Within HSE06, vacancy-mediated lanthanum diffusion on the aluminum sublattice in θ-Al2O3 (3- charge state) (remark: The r2SCAN search in the smaller supercell gave a path whose top lies 0.3 eV above this path's highest saddle in that same cell) is found to have a migration energy barrier along the [0 1 0] direction of 2.78 eV.

K migration by the interstitial mechanism in GaAs in F-43m (zinc-blende, charge +1) was studied in HSE06, where its migration barrier in all three dimensions equals 1.33 eV.